crystal  space group  system  functional  net moment [μB per atom]  lab value
ScMn2F8  I-42m, no. 121  -  PBE+U  0.82  -
CaCu5-type YCo5  -  -1% biaxial strain in the (10-10) plane  DFT-PBE  1.17  unstrained YCo5 (CaCu5 type, P6/mmm): saturation moment per atom = 1.37 μB (1.4 K)